Within DFT-PBEsol, a film with its surfaces parallel to the (11-20) planes of GaNi$_2$Y (around 12 Å in thickness, indices relative to the ordered structure's axes) is found to have a work function Φ of 4.19 eV. The (101) surface of Pr2BiO2 (I4/mmm) (3.8 Å film) was studied in DFT-r2SCAN, where its work function Φ equals 3.38 eV. Within AM05, the (10-10) In$_3$La$_3$Pt$_2$ surface (No. 189) (thickness t = 13.5 Å) is found to have a work function Φ of 2.36 eV. a Ru2PtCuAl2(100) slab (Cmmm, no. 65) (8.3 Å film) was studied in r²SCAN+D3(BJ)-ATM+SOC, where its work function Φ equals 4.86 eV. Within DFT (LDA), the (11-20) Co$_3$PdPt surface (No. 160) (thickness t = 6.6 Å) is found to have a work function Φ of 4.76 eV. Within DFT-HSE06, the (11-20) surface of BaSrPtGe (R3m) (11.0 Å film) is found to have a work function Φ of 2.79 eV. the (100) Ag$_2$Al surface (No. 129) (thickness t = 4.3 Å) was studied in DFT-PBEsol, where its work function Φ equals 4.38 eV. the (001) Au$_2$Zn$_4$Zr$_3$ surface (No. 12) (thickness t = 21.0 Å) was studied in DFT-r2SCAN, where its work function Φ equals 4.20 eV.